We ran r2SCAN+rVV10 on V₃Sb₂ [#33] and found that its magnetic moment is 0.00 μB per atom.

When a (221) slab of HfFe₄P₂ [#136] is calculated with r2SCAN, the surface energy γ is 1.77 J m⁻².

When Fe₃Pd₂Sb₁₀ [#18] is calculated with r2SCAN+rVV10, the formation energy is -0.12 eV/atom.

When Re2TcO6 [P-31m] is calculated with r2SCAN+U, the bulk modulus B0 is 280 GPa.